Computed values

4H-silicon carbide, Fe on the Si site (Fe_Si), 4H polytype, charge +2, spin 1, on the hexagonal site of Si, about C3v symmetry, nucleus: C with 4 Si at 1.88 to 1.90 Å, 4.74 Å from the atom with the most spin, mean of 6 alike | r2SCAN on HSE06 geometries (remark: may be spin-contaminated; in a test radical the isotropic part was over 25% off the all-electron value) | isotropic ¹³C hyperfine coupling a: -0.28 MHz | axial ¹³C hyperfine coupling b (A∥ = a + 2b): -0.53 MHz